| Compound | Space group | Method | Remark | ΔE_f [eV per atom] |
|---|---|---|---|---|
| intermetallic LaZnGa | Imm2 | r2SCAN+D3(BJ)+SOC | - | -0.6 |
| rubidium beryllium bromide RbBeBr₃ | Cmc2₁ | r2SCAN+D3(BJ) | doubtful: it includes the strain energy of another functional's geometry | -1.7 |